First-principles data

Q: What does r2SCAN+rVV10 on rescaled rev-vdW-DF2 geometries give for a single substitutional P impurity in the surface plane of Cu(110) (remark: the same calculation in rev-vdW-DF2 missed its lab check on pure metals)?
A: The energy change on replacing one copper atom with phosphorus drawn from gaseous PH3 less 3/2 H2, the removed atom going to solid copper is -1.29 eV and the solute segregation energy (zero at the corresponding site 3.7 Å deep, negative where this site is more stable) is -1.29 eV.

Task: estimate the HSE06 ΔSCF on r2SCAN+rVV10 geometries result for an O atom (bonded to H and O; donating an H bond to O) of intact adsorbed H2O2 on bare a-InGaZnO4 (coverage 0.86 per nm²) (remark: its lab check passed, but had no case like this; one small patch, and a learned potential made the glass; at best metastable, as a reacted form is lower; less sure, as electrons probably drifted into a level that the hole pulls down).
Answer: O 1s core-electron binding energy (CEBE) from the adsorbate-free substrate's vacuum level on a scale anchored to one measured line 538.94 eV and E_B(O 1s) − E_B(substrate O 1s) 2.89 eV

Task: estimate the r²SCAN result for H interstitial in amorphous In-Ga-Zn-O (In:Ga:Zn = 1:4:1) (charge -1, as a hydroxyl whose O is bonded to Ga at 1.88 Å, In at 2.10 Å, with the next O 1.91 Å from H) (remark: a learned potential made the glass; this method's wavenumbers just missed their lab check).
Answer: harmonic O-H stretching frequency 3522 cm-1, oxygen–hydrogen bond length 0.974 Å and Bader net charge on hydrogen 0.63 e

Q: What does r2SCAN-D4//ωB97X-D3(BJ) give for the gas-phase addition MoO2I2 + H2O → MoO(OH)2I2 (remark: not checked against measurements)?
A: The ΔH‡(298 K) relative to separated reactants on the singlet surface is 57.2 kJ/mol.

Task: estimate the rev-vdW-DF2 result for SiHI2(ads) → SiI2(ads) + H(ads) on NiSi(111) with mixed Ni/Si termination (remark: this method missed its lab check; the surface itself rearranges; no saddle, as the path falls straight to the products).
Answer: top of the proposed energy profile, referenced to the adsorbed reactant 0.25 eV

Q: What does r²SCAN give for the 11 non-hydroxyl O atoms (those within 4 Å of the defect) at interstitial H (charge -1; as a hydroxyl; nearest metals Ga at 2.3 Å, Ga at 2.8 Å, In at 2.9 Å, Zn at 2.9 Å and In at 3.3 Å) in amorphous indium gallium zinc oxide with an atomic ratio of In:Ga:Zn = 2:2:1 (remark: not checked against measurements; a learned potential made the glass; metals trap two of the electrons, and in HSE06 such forms are almost never as stable as charge +1; includes a lasting rearrangement of the glass; without the cell's charged background, about 0.2 eV higher per unit of positive charge)?
A: The mean O 1s ΔBE (initial state, same atoms, defective minus defect-free) is 0.02 eV.

Q: What does rev-vdW-DF2 give for CHCHCHCCH/CoSi2(111) (Si-terminated)?
A: The net charge of the adsorbed species by Bader analysis is -2.23 e, the Δφ on adsorption at 1.12 nm² per adsorbate is -0.48 eV and the maximum harmonic vibrational wavenumber of the adsorbate is 3031 cm-1.

Task: estimate the HSE06-D3(BJ)//r2SCAN+rVV10 with a CCSD(T) cluster correction result for the etch step (*O)2(*S)SiF + CH3F(g) → (*O)2SiF2 + *S(CH3) (CH3F breaking the Si-S back bond; S in place of one of the site's O neighbours) on α-cristobalite SiO2(101) with 4.9 single silanols per nm² (1.63 nm² cell) (remark: r2SCAN+rVV10 missed its lab check on barriers).
Answer: energy barrier from the adsorbed reactants to the transition state 2.17 eV and transition-state energy minus the sum of the isolated reactant energies 1.79 eV

Q: What does DD-RSH-CAM give for an Al-on-Mo substitution in molybdenite (MoS2) [P6_3/mmc] (remark: this method missed its lab check on levels)?
A: The no-phonon line energy for electron trapping by the defect in charge state 0 is 1.12 eV, the d_FC (electron capture, initial charge state 0) is 0.03 eV, the E_em (radiative e⁻ capture, initial charge 0) is 1.10 eV and the 300 K emission peak width (FWHM) for capture of a CBM electron by the 0 charge state is 0.08 eV.

Task: estimate the transition-state theory on optB88-vdW//r2SCAN+rVV10 result for the reaction Ru(acac)2(CO)2 → Ru(acac)2(CO)* + CO (Ru(acac)2(CO)2 = bis(acetylacetonato)dicarbonylruthenium) on β-Si3N4(0001) with 6.0 OH and 6.0 NH per nm² (1.50 nm² cell, gas at 10 Pa) (remark: r2SCAN+rVV10 missed its lab check on sticking probabilities; a lower path may exist; the saddle may be that of another motion; the slab has a lower form; with estimated vibrations).
Answer: log10 k_fwd (k_fwd in s⁻¹, adsorbed reactant) at 250 °C -6.0

Q: What does PBE0-D3(BJ)//ωB97X-D3(BJ) give for the gas-phase dissociative ionization e⁻ + W(CO)2(PH3) → W(CO)2⁺ + PH3 + 2 e⁻ (remark: not checked against measurements; a ground state's spin is unsure)?
A: The thermodynamic threshold energy at 0 K is 9.45 eV.

Q: What does ωB97M-V//ωB97X-D3(BJ) give for SnCl(NH2)2 → Sn(NH2)2 + Cl (gas phase) (remark: not checked against measurements)?
A: The bond dissociation energy at 0 K is 2.06 eV.

Task: estimate the rev-vdW-DF2//r2SCAN+rVV10 result for the removal of one surface atom as AlCl3(g) on initially clean RuAl(110) after adsorption of 4.0 Cl atoms per nm² (1.00 nm² cell) (remark: not checked against measurements; an upper bound; r2SCAN+rVV10's magnetism here may be an artefact).
Answer: energy of removal at the most favourable site found, using surface ligands where any are needed 4.52 eV

Q: What does ωB97M-V//ωB97X-D3(BJ) give for the gas-phase dissociative ionization e⁻ + Hf(MeCp)Me(OMe) → Hf(MeCp)Me⁺ + OCH3 + 2 e⁻ (remark: not checked against measurements)?
A: The thermodynamic threshold energy at 0 K is 11.13 eV.

Task: estimate the RPBE//r2SCAN+rVV10 result for the reaction H* + H* → H2(g) (recombinative desorption) at the two atoms of one dimer (Ge-H and Ge-H) on otherwise clean Ge(001)-2×1 with its in-plane lattice constant strained by −1.5% (2.48 nm² cell) (remark: r2SCAN+rVV10 missed its lab check on barriers; a higher saddle may lie on the way; other bonds change too; the surface rearranged as it relaxed).
Answer: forward activation energy 1.74 eV and reverse reaction barrier relative to the adsorbed product state 1.04 eV

Task: estimate the scalar-relativistic CCSD(T) result for the Ge–W pair (neutral atoms, isolated) (lowest electronic state found, relative to the separate atoms) (remark: not checked against measurements; lacks spin-orbit coupling, which matters here).
Answer: V(r = 1.8 Å) 2.028 eV, V(r = 2 Å) -1.429 eV and V(r = 2.2 Å) -2.604 eV